When Mg3Cd2Zn3O8 [Cm] (at 6 GPa) is calculated with DFT-PBEsol, the calculated band gap is 0.60 eV. When monoclinic CoNi2Se4 [No. 12] (+0.5% equibiaxial strain in (010)) is calculated with DFT-HSE06, the calculated band gap is 0.00 eV. We ran PBEsol+D3 on orthorhombic Al5N3O3 [No. 25] and found that its calculated band gap is 3.28 eV. We ran optB88-vdW on rhombohedral RbYIn2Br6 [No. 146] (+1.6% equibiaxial strain in (10-10)) and found that its calculated band gap is 3.27 eV. When rhombohedral NaLiGe2Cl6 [No. 146] is calculated with DD-RSH-CAM, the calculated band gap is 5.09 eV. We ran DFT-HSE06 on monoclinic MnS6F2 [No. 12] (alternating spin-up and spin-down (010) planes) and found that its calculated band gap is 2.48 eV. When triclinic Sn4Ge10SiC [No. 1] is calculated with DFT-HSE06, the calculated band gap is 0.20 eV. When orthorhombic C2N2Te3 [No. 62] (+2.4% equibiaxial strain in (100)) is calculated with HSEsol, the calculated band gap is 2.30 eV. When hexagonal Zr2Se3Te [No. 187] is calculated with r2SCAN+D3(BJ), the calculated band gap is 0.00 eV. We ran RS-DDH+SOC on C10H10Br4N2Pt [C2/m] (+3% shear strain between [001] and [010]) and found that its calculated band gap is 2.36 eV. When Zn3Hg5S8 [Pm] is calculated with TM, the calculated band gap is 0.33 eV. We ran r2SCAN0 on triclinic C4H5N3Se5 [No. 2] and found that its calculated band gap is 2.56 eV. We ran DD-r2SCANH on triclinic C20H14F4O4 [No. 2] and found that its calculated band gap is 5.04 eV. We ran DFT-HSE06 on rhombohedral MgMnPd2 [No. 166] and found that its calculated band gap is 0.00 eV. We ran DFT-HSE06 on tetragonal Cd3SeTe2 [No. 119] (lattice fixed to that of Hg3SeTe2) and found that its calculated band gap is 1.40 eV. We ran PBEsol+D3(BJ) on tetragonal SrMg2AgSi [No. 107] and found that its calculated band gap is 0.00 eV.